Simulation summary

(010) La2In surface (space group Pnma, #62), d_slab = 11.1 Å by r²SCAN → nearest-neighbor distance averaged over all atoms 3.356 Å, vertical distance between the film's topmost and bottommost nuclei 8.815 Å, minimum nearest-neighbour distance 3.256 Å
(0001) Mg3YZn3 surface (space group P6_3/m, #176), d_slab = 4.5 Å by r²SCAN → nearest-neighbor distance averaged over all atoms 2.753 Å, vertical distance between the film's topmost and bottommost nuclei 2.645 Å, minimum nearest-neighbour distance 2.722 Å
(001) Ti5WRu6 surface (space group Immm, #71), d_slab = 6.5 Å by r²SCAN → nearest-neighbor distance averaged over all atoms 2.602 Å, vertical distance between the film's topmost and bottommost nuclei 4.460 Å, minimum nearest-neighbour distance 2.543 Å
Cu3Sn (space group Pm-3m), (311) surface, 10.3 Å film by r²SCAN → nearest-neighbor distance averaged over all atoms 2.550 Å, vertical distance between the film's topmost and bottommost nuclei 9.418 Å, minimum nearest-neighbour distance 2.428 Å
(101) Ti4VBi2 surface (space group I4/mcm, #140), d_slab = 11.4 Å by GGA-PBEsol → nearest-neighbor distance averaged over all atoms 2.586 Å, vertical distance between the film's topmost and bottommost nuclei 10.18 Å, minimum nearest-neighbour distance 2.288 Å
(010) Pt3In2Sb surface (space group Cmcm, #63), d_slab = 7.1 Å by r²SCAN → nearest-neighbor distance averaged over all atoms 2.669 Å, vertical distance between the film's topmost and bottommost nuclei 5.819 Å, minimum nearest-neighbour distance 2.632 Å
(100) Cs2YbCl4 surface (space group I4/mmm, #139), d_slab = 5.3 Å by HSE → nearest-neighbor distance averaged over all atoms 2.917 Å, vertical distance between the film's topmost and bottommost nuclei 3.537 Å, minimum nearest-neighbour distance 2.666 Å
(010) Bi2Se2Te surface (space group Immm, #71), d_slab = 8.7 Å by HSE → nearest-neighbor distance averaged over all atoms 2.896 Å, vertical distance between the film's topmost and bottommost nuclei 6.386 Å, minimum nearest-neighbour distance 2.790 Å
(101) BaMg2Bi2 surface (space group I4/mmm, #139), d_slab = 17.6 Å by HSE → nearest-neighbor distance averaged over all atoms 3.067 Å, vertical distance between the film's topmost and bottommost nuclei 16.73 Å, minimum nearest-neighbour distance 2.820 Å
(11-20) Mo2C surface (space group R-3m, #166), d_slab = 5.9 Å by r²SCAN → nearest-neighbor distance averaged over all atoms 2.021 Å, vertical distance between the film's topmost and bottommost nuclei 4.403 Å, minimum nearest-neighbour distance 1.966 Å
(100) Cs2OsCl5Br surface (space group I4mm, #107), d_slab = 10.9 Å by r²SCAN → nearest-neighbor distance averaged over all atoms 2.637 Å, vertical distance between the film's topmost and bottommost nuclei 10.62 Å, minimum nearest-neighbour distance 2.321 Å
VO2(R), (101) surface, d_slab = 4.8 Å by r²SCAN → nearest-neighbor distance averaged over all atoms 1.769 Å, vertical distance between the film's topmost and bottommost nuclei 3.800 Å, minimum nearest-neighbour distance 1.764 Å
(11-20) ordered In0.5Al0.5Se surface (space group R3m, #160), d_slab = 5.6 Å by GGA-PBEsol → nearest-neighbor distance averaged over all atoms 2.515 Å, vertical distance between the film's topmost and bottommost nuclei 4.182 Å, minimum nearest-neighbour distance 2.351 Å
Ge2Te3 (space group P-31m, #162), ultrathin sheet, 2-layer slab by r²SCAN+rVV10 → nearest-neighbor distance averaged over all atoms 2.612 Å, vertical height h between the lowest and highest atoms 10.88 Å, mean layer spacing 7.094 Å
(110) RhPd4Ni4 surface (space group I4/mmm, #139), d_slab = 11.2 Å by r²SCAN → nearest-neighbor distance averaged over all atoms 2.537 Å, vertical distance between the film's topmost and bottommost nuclei 9.387 Å, minimum nearest-neighbour distance 2.444 Å
(100) CsTlCu2Cl4 surface (space group I222, #23), d_slab = 11.1 Å by r²SCAN → nearest-neighbor distance averaged over all atoms 2.422 Å, vertical distance between the film's topmost and bottommost nuclei 9.789 Å, minimum nearest-neighbour distance 2.109 Å
InGaAlP3 (space group Cc), (010) surface, 11.9 Å film by HSE → nearest-neighbor distance averaged over all atoms 2.378 Å, vertical distance between the film's topmost and bottommost nuclei 10.30 Å, minimum nearest-neighbour distance 2.309 Å
(110) Ti2CrAg surface (space group P4/mmm, #123), d_slab = 6.4 Å by r²SCAN → nearest-neighbor distance averaged over all atoms 2.577 Å, vertical distance between the film's topmost and bottommost nuclei 4.328 Å, minimum nearest-neighbour distance 2.418 Å
(11-20) Hf2GaN surface (space group R3m, #160), d_slab = 9.5 Å by r²SCAN → nearest-neighbor distance averaged over all atoms 2.297 Å, vertical distance between the film's topmost and bottommost nuclei 7.986 Å, minimum nearest-neighbour distance 2.067 Å
(11-20) CsBr3 surface (space group R-3m, #166), d_slab = 12.8 Å by HSE → nearest-neighbor distance averaged over all atoms 2.838 Å, vertical distance between the film's topmost and bottommost nuclei 10.29 Å, minimum nearest-neighbour distance 2.541 Å
(11-20) Rh3NiGa2 surface (space group P-3m1, #164), d_slab = 6.3 Å by r²SCAN → nearest-neighbor distance averaged over all atoms 2.517 Å, vertical distance between the film's topmost and bottommost nuclei 4.323 Å, minimum nearest-neighbour distance 2.480 Å
(10-10) Ru2CoAl3 surface (space group P-3m1, #164), d_slab = 10.8 Å by r²SCAN → nearest-neighbor distance averaged over all atoms 2.494 Å, vertical distance between the film's topmost and bottommost nuclei 9.512 Å, minimum nearest-neighbour distance 2.450 Å
ScAsTe (space group P4/nmm), (100) surface, 3.9 Å film by r²SCAN → nearest-neighbor distance averaged over all atoms 2.740 Å, vertical distance between the film's topmost and bottommost nuclei 3.461 Å, minimum nearest-neighbour distance 2.580 Å
(0001) Sr3MnN3 surface (space group P6_3/m, #176), d_slab = 7.8 Å by GGA-PBEsol → nearest-neighbor distance averaged over all atoms 2.088 Å, vertical distance between the film's topmost and bottommost nuclei 5.147 Å, minimum nearest-neighbour distance 1.677 Å